Computed values

Within r²SCAN+rVV10, Y3Bi2S [P-3m1] (remark: metallic, and in good metals electrons carry most of the heat) is found to have a bulk over shear modulus of 1.63, a longitudinal sound speed of 4.20 km/s, a transverse sound speed of 2.44 km/s, a mean sound speed of 2.70 km/s, a Debye temperature of 267 K and a minimum lattice thermal conductivity of 0.55 W/(m K).